Crystal, Space group, Case, Method, Remark, Result
Nb4N3 (niobium nitride), "I4/mmm, No. 139", "Hf_Nb, the lowest of the inequivalent sites, rich limits set by the pure elements or spontaneous vacancies, ignoring other compounds", DFT-r2SCAN, not checked against measurements, "solution energy of Hf under Nb-rich conditions, relative to bulk Hf -1.24 eV; solution energy of Hf under N-rich conditions, relative to bulk Hf -2.87 eV"
non-crystalline La2Si2O7, -, "one Kr atom, at one cell's lowest site, centred 2.25 Å from the nearest atom of the undisturbed glass, closest contact Kr to O 2.88 Å", r2SCAN on r2SCAN+rVV10 geometries, not checked against measurements; a learned potential made the glass; bonds of the glass change, "E_sol (vs. free gas, < 0 if bound) 0.97 eV"
divanadium nitride, "P-31m, No. 162", "C_i, most stable site, C next to 6 V and 1 N, host N displaced off the lattice sites, C taken from diamond", DFT-r2SCAN, "not checked against measurements; the lowest interstitial has a host atom off its site, which may take a high barrier to reach; in the undisturbed crystal it would dissolve less, bind to vacancies more strongly and perhaps move faster", E_sol (no ZPE) -0.10 eV
titanium aluminum nitride Ti₂AlN, P6₃/mmc, K incorporated on the Ti sublattice, DFT-r2SCAN, not checked against measurements, solution energy of K relative to bulk K and bulk Ti 6.00 eV
interstitial In in amorphous Ti42Si8N50, -, "relaxed from the largest voids, mean over sites", RPBE on r2SCAN geometries, not checked against measurements; a learned potential made the glass, solution energy relative to bulk In 1.41 eV
Ir-Al compound IrAl, "Pm-3m, No. 221", Ta_Al, DFT-r2SCAN, not checked against measurements; the ideal crystal is unstable in this method; may not be converged with the cell's size, solution energy of Ta relative to bulk Ta and bulk Al 2.10 eV
ruthenium monosilicide, "Pm-3m, No. 221", "Ni_Si, rich limits set by the pure elements or spontaneous vacancies, ignoring other compounds", RPBE on r2SCAN geometries, not checked against measurements; may not be converged with the cell's size, "solution energy of Ni under Ru-rich conditions, relative to bulk Ni 0.41 eV; solution energy of Ni under Si-rich conditions, relative to bulk Ni 0.88 eV"
interstitial W in amorphous GeSe, -, "charge +4, Fermi level at mid-gap, mean over cells' lowest sites", HSE06 on r2SCAN geometries, not checked against measurements; a learned potential made the glass, formation energy with μ_W set to the energy of an isolated W atom -4.98 eV
ZrB2, P6/mmm, "Ag on Zr's site, rich limits set by the pure elements or spontaneous vacancies, ignoring other compounds", PBEsol on r2SCAN geometries, not checked against measurements; may not be converged with the cell's size, "solution energy of Ag under Zr-rich conditions, relative to bulk Ag 5.94 eV; solution energy of Ag under B-rich conditions, relative to bulk Ag 2.70 eV"
iridium monosilicide, "Pnma, No. 62", "V_Ir–F complex, F next to 1 Si and 1 Ir, including the vacancy's formation, F taken from F2 gas, removed Ir referred to the pure element", RPBE on rescaled r2SCAN geometries, not checked against measurements, E_sol (no ZPE) 0.28 eV; dissolution energy with r2SCAN zero-point correction 0.32 eV
an extra Co atom in amorphous Si4O5N2, -, "charge +1, Fermi level at mid-gap, mean over cells' lowest sites", DFT-r2SCAN, not checked against measurements; a learned potential made the glass, solution energy relative to bulk Co 1.92 eV; formation energy with μ_Co set to the energy of an isolated Co atom -2.70 eV
niobium diboride, "P6/mmm, No. 191", Y_Nb, DFT-r2SCAN, not checked against measurements; the ideal crystal is unstable in this method, solution energy of Y relative to bulk Y and bulk Nb 0.24 eV
Ta2AlC (tantalum aluminum carbide), "P63/mmc, No. 194", Be_Al, RPBE on r2SCAN geometries, not checked against measurements, solution energy of Be relative to bulk Be and bulk Al 0.99 eV
interstitial La in amorphous MoN, -, "relaxed from the largest voids, mean over sites", PBEsol on r2SCAN geometries, "not checked against measurements; a learned potential made the glass; an estimate, as the glass settled further at some sites", solution energy relative to bulk La -2.27 eV
tantalum carbide, "Fm-3m, No. 225", "Br_i, most stable site, Br takes a site of C and pushes that atom out, Br next to 6 C and 6 Ta, host C displaced off the lattice sites, Br taken from Br2 gas", RPBE on rescaled r2SCAN geometries, "not checked against measurements; the small cell strains the interstitial, raising its energy", E_sol (no ZPE) 10.65 eV; dissolution energy with r2SCAN zero-point correction 10.69 eV
vanadium nitride, "P-6m2, No. 187", "V_N–Cl complex, Cl next to 6 V and 8 N, including the vacancy's formation, Cl taken from HCl with release of H2, removed N referred to the pure element", DFT-r2SCAN, not checked against measurements, E_sol (no ZPE) 5.18 eV; heat of solution with zero-point correction 5.22 eV
an extra Ge atom in amorphous Ta2O5, -, "charge +2, Fermi level at mid-gap, mean over cells' lowest sites", PBEsol on r2SCAN geometries, not checked against measurements; a learned potential made the glass, solution energy relative to bulk Ge -0.80 eV; formation energy with μ_Ge set to the energy of an isolated Ge atom -4.95 eV
an extra Ru atom in amorphous CaMgSi2O6, -, "charge +3, Fermi level at mid-gap, mean over cells' lowest sites", HSE06 on r2SCAN geometries, not checked against measurements; a learned potential made the glass, formation energy with μ_Ru set to the energy of an isolated Ru atom -2.37 eV
interstitial Ni in amorphous Y2O3, -, "charge +2, Fermi level at mid-gap, mean over cells' lowest sites", DD-PBE0 on r2SCAN geometries, not checked against measurements; a learned potential made the glass; the glass settled further in some cells, formation energy with μ_Ni set to the energy of an isolated Ni atom -3.23 eV
ScAl, Pm-3m, "Cr on Sc's site, rich limits set by the pure elements or spontaneous vacancies, ignoring other compounds", optB86b-vdW on r2SCAN geometries, not checked against measurements, "solution energy of Cr under Sc-rich conditions, relative to bulk Cr 1.56 eV; solution energy of Cr under Al-rich conditions, relative to bulk Cr 0.61 eV"
TiTaN2, I41/amd, "Ag on N's site, an ordered alloy", RPBE on r2SCAN geometries, not checked against measurements, solution energy of Ag relative to bulk Ag and N2 7.40 eV
Mo3Si, Pm-3n, "N trapped at a vacancy of Si, N next to 4 Mo, one Mo atom moved from its own site to a site of Si, including the vacancy's formation, N taken from N2 gas, removed Si referred to the pure element", PBEsol on rescaled r2SCAN geometries, not checked against measurements, E_sol (no ZPE) 3.88 eV; dissolution energy with r2SCAN zero-point correction 3.90 eV
Ru-Al compound Ru2Al3, "I4/mmm, No. 139", "V_Ru–C complex, C next to 4 Ru and 1 Al, one Al atom moved from its own site to a site of Ru, including the vacancy's formation, C taken from CH4 with release of H2, removed Ru referred to the pure element", PBEsol on rescaled r2SCAN geometries, not checked against measurements, E_sol (no ZPE) 4.84 eV; dissolution energy with r2SCAN zero-point correction 4.28 eV
interstitial Ni atom in phosphosilicate glass with P/Si ratio 1/8, -, "charge 0, mean over cells' lowest sites", PBEsol on r2SCAN geometries, not checked against measurements; the glass is a bond-switching model; this method may prefer other sites, solution energy relative to bulk Ni 2.62 eV; formation energy with μ_Ni set to the energy of an isolated Ni atom -2.84 eV